According to ωB97X-D3(BJ), the vapor-phase conversion of MoOCl4 and AlH(CH3)2 into MoH(O)Cl3 and Al(CH3)2Cl by exchange of ligands has a transition-state entropy at 298 K and 1 bar (relative to the separated reactants, singlet path, step 2 of 2) of -178.7 J/(mol K) and a zero-point contribution to the transition-state enthalpy (relative to the separated reactants, singlet path, step 2 of 2) of 9.9 kJ/mol.